Compound & Space group & System & Functional & Remark & Result \\
\hline
Rh(Me-amd)(CO)$_2$(g) + HCOOH(g) → Rh(HCOO)(CO)$_2$(g) + HMe-amd(g) & - & HMe-amd: N,N'-dimethylacetamidine, Me-amd: N,N'-dimethylacetamidinate & ωB97X-D3(BJ) & - & ΔS$_{rxn}$ at 298 K and 1 bar 8.1 J/(mol K) \\
MgO (magnesia) & - & F-Ti pair (F$_{\mathrm{O}}$–Ti$_{\mathrm{Mg}}$), charge +1, spin 1, about C4v symmetry, nucleus: F with 5 Mg at 2.10 to 2.22 Å and 1 Ti at 2.24 Å, part of the defect, 2.24 Å from the atom with the most spin & DD-PBE0 on HSE06 geometries & - & isotropic part of the fluorine-19 hyperfine coupling 2.71 MHz; ¹⁹F dipolar hyperfine coupling T (A∥ = A$_{iso}$ + 2T) -8.82 MHz; spin density integrated over the atom's Voronoi cell 0.052 electrons \\
N diffusion along the Σ5 (210)[001] symmetric tilt grain boundary in fcc Ag & - & - & r2SCAN & this method missed its lab check & activation energy Q for diffusion parallel to [001], incl. any defect formation 0.29 eV; activation energy Q for diffusion parallel to [1$\bar{2}$0], incl. any defect formation 0.38 eV; activation energy in the easiest direction minus the bulk value -0.34 eV; difference between grain-boundary and bulk activation energies plus segregation energy (lowest-barrier direction) -0.76 eV \\
diamond-cubic Ge & Fd-3m & In on Ge's site next to N on Ge's site, at the measured lattice, charge -1, spin 1/2, about C3v symmetry, nucleus: N with 3 Ge at 2.05 to 2.06 Å and 1 In at 2.32 Å, part of the defect, 2.05 Å from the atom with the most spin & PBEsol on HSE06 geometries & the cell is far too small for this state; sensitive to the k-mesh & ¹⁴N Fermi contact hyperfine constant 92.5 MHz; ¹⁴N dipolar HFCC A$_{dip}$ (A∥ = A$_{iso}$ + 2A_dip) 0.33 MHz; e²Qq/h (¹⁴N) -1.54 MHz; spin density integrated over the atom's Voronoi cell 0.046 electrons \\
bare Ru(0001) & - & band of the bend of CH bonded to two C and Ru (the 6th highest in wavenumber of 6 such; 3 modes per cell) at the reacting site before the step C5H5* → C5H4* + H* (earlier: Cp is adsorbed alone), 1.0 nm² cell & r²SCAN+rVV10 & not checked against measurements & IR intensity per cell from the dynamic dipole normal to the surface 16 km/mol \\
bare β-Si$_3$N$_4$ (0001) surface & - & C atom (bonded to 3 H and C; 3.5 Å above the adsorbate-free surface's top heavy atom; one of 3 alike) of intact adsorbed SiH2(NEt2)2, surface concentration Γ = 0.67 nm⁻² & HSE06 ΔSCF on r²SCAN+rVV10 geometries & not checked against measurements; the surface is metastable, as it has a lower form; partly dissociated, with a bond stretched by over 18%; at best metastable, as a reacted form is lower & C 1s BE shift relative to C bonded to 3 H and C in isolated gas-phase BDEAS 0.60 eV \\
gas-phase proton-transfer reaction SiH$_2$ClCH$_3$ + H$_2$ → SiH$_3$Cl + CH$_4$ & - & - & CCSD(T)//ωB97X-D3(BJ) & the same calculation in ωB97M-V missed its lab check on activation energies & activation enthalpy at 298 K relative to the separated reactants on the singlet surface 285.4 kJ/mol \\
α-cristobalite SiO2(101) with 4.9 single silanols per nm² & - & reaction O-Sb(OEt)2* + H2O → O-Sb(OH)(OEt)* + EtOH (co-reactant's ligand exchange; following O-H* + Sb(OEt)3 → O-Sb(OEt)2* + EtOH; the grafted Sb is bonded to one O of the surface), 1.63 nm² cell & ωB97M-V//r²SCAN+rVV10 & not checked against measurements & E$_{ads}$ of the unreacted molecule (negative = bound) -0.72 eV; reaction energy ΔE, separated reactants → separated products 0.28 eV; reaction energy at the most stable site found, from separated reactants to separated products 0.15 eV; reaction energy excluding product desorption (separated reactants to adsorbed products) 0.16 eV; energy cost of desorbing the gaseous product from the surface 0.12 eV \\
monoclinic zirconium dioxide & - & Ga-Ta pair (Ga$_{\mathrm{Zr}}$–Ta$_{\mathrm{Zr}}$), minimum-energy configuration at every charge state & r2SCAN & not checked against measurements & charge-state -1 relaxation volume, Fermi level pinned to the valence band edge -3.4 Å^3; relaxation volume for q = -1, E$_F$ at the CBM -3.6 Å^3 \\
C interstitial near the SiO$_2$/4H-SiC(1$\bar{1}$00) interface & - & at a depth of 5.1 Å in amorphous SiO$_2$ from interface 2, first shell of 1 O + 1 Si for defect charge +2 and 1 O + 2 Si for -2 & HSE06 & one site in one model; a metastable level; includes a wider rearrangement of the stack; the defect moves or rebonds away from this site; not converged with the cell's size; this method missed its lab check; includes rebonding & vertical transition level for charge +2 to +1 above the VBM of 4H-SiC 3.00 eV; ionic relaxation energy in charge state +1 after a vertical transition from charge state +2 1.84 eV; mass-weighted displacement ΔQ between charge states +2 and +1 12.4 amu^½ Å \\
(001) surface of SnF$_4$ & - & reaction Sn* + 4 F* + 2 CH3CN(g) → Sn vacancy + SnF4(CH3CN)2(g) at a top Sn atom (originally bonded to 6 F), A = 1.65 nm² per surface cell & RPBE//r²SCAN+rVV10 & not checked against measurements & overall reaction energy per atom removed 0.82 eV \\
TaSi2 & P6222 & Sb migration by the vacancy mechanism, on Si's site, paired with a vacancy of Si, rich limits set by the pure elements or spontaneous vacancies, ignoring other compounds & RPBE on r²SCAN geometries & the same calculation in r2SCAN missed its lab check; diffusion in real samples may be far faster & activation energy for diffusion including vacancy formation in the tantalum-rich limit 1.65 eV; activation energy for diffusion including vacancy formation in the silicon-rich limit 2.32 eV \\
β-Ga2O3 & C2/m & Al on Ga's site next to a vacancy of O, on the O site with 3 Ga neighbours at a mean 1.91 Å and the Ga site with 6 O neighbours at a mean 2.00 Å, net spin 1 μB at charge +1 and 0 μB at charge 0, in a metastable form at charge 0 & DD-r²SCAN & one charge is never the lowest (negative U); the pair isn't bound at some charges; one vibration describes it poorly; the host also self-traps holes; such values missed their lab check & full width at half maximum of the emission band at 0 K for hole capture at charge 0 0.53 eV \\
adsorbate-free W(110) & - & C atom (bonded to H and 2 C, and to 3 W of the surface) of intact adsorbed ZrCp(NMe2)3, surface concentration Γ = 0.88 nm⁻² & r²SCAN ΔSCF on r²SCAN+rVV10 geometries & its lab check passed, but had no case like this; partly dissociated, with a bond stretched by over 18% & C 1s binding energy (referenced to the Fermi level, calibrated to one measured line) 284.67 eV \\
ordered Hf$_{0.5}$Zr$_{0.5}$O$_2$ & Pc, #7 & C-Ti pair (C$_{\mathrm{O}}$–Ti$_{\mathrm{Hf}}$), polar orthorhombic phase, Hf and Zr in alternate (001) planes, charge -1, spin 1/2, on the O site with 2 Hf and 1 Zr at a mean 2.11 Å, about C1 symmetry, nucleus: Zr with 6 O at 2.03 to 2.32 Å and 1 C at 2.27 Å, 2.27 Å from the atom with the most spin & PBEsol on HSE06 geometries & hardly checked against measurements for such a metal; this charge is never the stable one; the isotropic part lacks core polarization & ⁹¹Zr anisotropic hyperfine coupling constant b (A∥ = a + 2b) -1.92 MHz \\
the first intermediate in the aqueous cleavage of the Si-O bond of SiF3-OSiH3 (a cluster model of SiO2) by HF & - & 6 further explicit waters, etchant at 1 mol/L, associative path; at this point: adduct & B3LYP-D4/C-PCM & - & Si–O(leaving group) distance 1.655 angstrom \\
a bilayer of HfSSe (Se-Hf-S from the bottom) on HfSSe (S-Hf-Se from the bottom) in AbC BcA stacking & - & sites lettered from the bottom, anions in capitals & r²SCAN+rVV10 & not checked against measurements & calculated band gap 1.04 eV \\
4H-silicon carbide & - & Ga-vacancy pair (Ga$_{\mathrm{Si}}$–V$_{\mathrm{C}}$), 4H polytype, charge +1, on the C site with 4 Si at 1.89 Å and the Si site with 4 C at 1.89 to 1.90 Å, atom: Si with 3 C at 1.86 Å, 2.0 Å from the defect & r2SCAN & the vacancy's electrons may be shared out unevenly & ground-state partial charge on silicon from Bader analysis 2.19 e; Δq$_{Bader}$(Si) relative to the pristine bulk -0.57 e \\
gas-phase proton-transfer reaction AlH(CH$_3$)$_2$ + PH$_3$ → Al(CH$_3$)$_2$(PH$_2$) + H$_2$ & - & - & ωB97X-D3(BJ) & - & ΔS$_{rxn}$ at 298 K and 1 bar -19.4 J/(mol K); vibrational zero-point term in Δ$_r$H -7.7 kJ/mol \\
amorphous In-Ga-O with In:Ga = 3:1 & - & O atom (bonded to 3 In and 1 Ga; 3.95 Å from the defect) at interstitial H (charge +1; as a hydroxyl; nearest metals In at 2.7 Å, In at 2.7 Å, In at 2.8 Å, In at 2.9 Å and In at 3.0 Å) & r2SCAN & not checked against measurements; a learned potential made the glass; includes a lasting rearrangement of the glass; without the cell's charged background, about 0.2 eV higher per unit of positive charge; with the core hole its sign may differ & initial-state O 1s core-level binding energy shift relative to the O average in the defect-free film 0.27 eV; O 1s BE shift (initial state only, same atom, defective minus pristine) 0.31 eV \\
IrSi (iridium monosilicide) & Pnma, #62 & Pt solute, chemical potentials bounded by the elemental phases or spontaneous vacancy formation, competing compounds not considered & RPBE on r²SCAN geometries & not checked against measurements & equilibrium activation energy for diffusion by the interstitial mechanism, relative to its most stable site (Ir-rich limit) 3.50 eV; equilibrium activation energy for diffusion by the interstitial mechanism, relative to its most stable site (Si-rich limit) 4.83 eV \\
monoclinic HfO2 & P21/c & In on Hf's site next to Lu on Hf's site, net spin 1 μB at charge -1 and 0 μB at charge -2, in a metastable form at charge -2 & r2SCAN & one charge is never the lowest (negative U); the pair isn't bound at some charges; the host also self-traps holes; from an extrapolated curve; such barriers missed their lab check, and real ones can be far lower & classical barrier for hole capture at charge state -2 (configuration-coordinate diagram) 0.01 eV; Marcus hole-capture barrier, q = -2 0.02 eV \\
amorphous InGaZnO$_4$ quenched at 270 K/ps & - & O atom (bonded to 1 In, 1 Ga and 1 Zn; 3.22 Å from the defect) at an O vacancy with one H 2.1 Å away (charge -1; as H on metal; the missing O was bonded to 1 Ga and 3 Zn; the metals nearest to the vacant site are Ga at 1.7 Å, Zn at 1.8 Å, Zn at 2.0 Å, Zn at 2.6 Å and Zn at 2.7 Å) & r2SCAN & such values missed their lab check; a learned potential made the glass; it may ionize in a larger cell; metals trap two of the electrons, and in HSE06 such forms are almost never as stable as charge +1; includes a lasting rearrangement of the glass & ¹⁷O NMR quadrupolar coupling parameter C_Q 4.20 MHz; asymmetry η$_Q$ of the quadrupole coupling tensor 0.76 \\
layered hexagonal (held flat) ZnO with Si on 4.17% of the cation sites and compensating vacancies on 4.17% of the cation sites & - & stress-free, one quasi-random Zn44Si2O48 cell & r²SCAN+rVV10 & not checked against measurements & cell length a 3.395 angstrom; unit-cell dimension along the c axis 4.430 angstrom \\
Ce(C$_3$H$_2$O$_4$)(OH)(H$_2$O)$_4$⁺ (aq) & - & distorted pentagonal bipyramidal, singlet, ligand bound by 2 carboxyl O; ligand, in any protonation state: malonate & ωB97M-V/SMD//B3LYP-D4 with no outer waters & - & E(HOMO) -10.173 eV; LUMO eigenvalue (state may have diffuse character) -1.757 eV; gas-to-solution transfer energy (continuum solvent model) -576.1 kJ/mol; molecular dipole moment referenced to the center of mass 27.89 D \\
Mo (molybdenum) & Im$\bar{3}$m, #229 & Mg_Mo-N_i pair, supercell with 108 lattice sites & RPBE on rescaled r²SCAN geometries & not checked against measurements; the interaction reaches far, so further shells and periodic images may matter; only an order of magnitude, with no vibrational entropy & log10 of the equilibrium association constant K = [XY]/([X][Y]) in dilute solution at 100 °C (pair and free-solute concentrations per host atom) 7.7; log10 of the equilibrium association constant K = [XY]/([X][Y]) in dilute solution at 400 °C (pair and free-solute concentrations per host atom) 4.5 \\
I loss from adsorbed AlI$_3$ to give AlI$_2$* and I* on the Al/Sc termination of Al$_3$Sc(111) after preadsorption of 4.3 N(CH$_3$)$_2$/nm² & - & lateral cell area: 1.16 nm² & rev-vdW-DF2 & this method missed its lab check on clean surfaces' barriers; an adsorbed state may be short-lived; the layer rearranges into a higher form than its reference, and a lower one may exist & E$_a$ from the adsorbed reactant 0.72 eV \\
rhombohedral BaTiO3 & R3m & Bi on Ba's site, with the pure elements as reservoirs & HSE06 & not checked against measurements & midgap formation energy 4.28 eV; most stable charge state with the Fermi level at midgap 1 e; formation energy in the +1 charge state with the Fermi level at the valence band maximum 2.20 eV; formation energy in the 0 charge state with the Fermi level at the valence band maximum 5.57 eV \\
bare tetragonal SrTiO3(001), TiO2-ended & - & ordered monolayer of the amine C10H6F17N (R-NH2 → RNH2*, R = 1H,1H,2H,2H-perfluorodecyl), packing density 2.2 molecules/nm², 2 per supercell & optB88-vdW on rev-vdW-DF2 geometries & not checked against measurements & monolayer formation energy per molecule from the uncoated substrate and the vapor (negative values favorable) -2.48 eV \\
CH3C(CH2)(CH3)N adsorbed on Si-terminated Mo3Si(110) precovered with 14.8 Si per nm² & - & 1.35 nm² cell & optB88-vdW//rev-vdW-DF2 & the same calculation in rev-vdW-DF2 missed its lab check on clean surfaces; the surface itself rearranges; an adsorbed state may be short-lived; the layer has a lower arrangement that the search missed & ΔE$_{form}$ with CH$_4$, NH$_3$ and H$_2$ gases as the energy reference 1.70 eV; ΔE$_{ads}$ relative to the clean surface (positive = weaker adsorption) -0.40 eV \\
reaction SiCl* + H* → HCl* + Si* on Ni-terminated δ-Ni2Si(100) (axes b < a < c) precovered with 15.3 Si per nm² & - & lateral cell area: 1.05 nm² & harmonic transition-state theory on rev-vdW-DF2 & this method missed its lab check on clean surfaces' barriers; the surface itself rearranges; the barrier may be too high, as the path starts above the reactants' lowest state & log10 of the forward rate coefficient in s⁻¹ per surface site at 200 °C, for unit coverages of the reactants -4.3; log10 of the forward rate coefficient in s⁻¹ per surface site at 300 °C, for unit coverages of the reactants -1.2; log10 of the forward rate coefficient in s⁻¹ per surface site at 400 °C, for unit coverages of the reactants 1.0 \\
AlP (F-43m) with 6.25% of the Al atoms replaced by Zn (1.5×10²¹ cm⁻³) & - & periodic neutral impurities, r2SCAN lattice of the undoped host, spin-orbit coupling neglected & LAK on r²SCAN geometries & not checked against measurements & Ω$_{cell}$ × rms hole–dopant matrix element M$_{kk}$′ for k and k′ 0.81 Å⁻¹ apart at 0.16 eV from the band edge 86 eV Å³ \\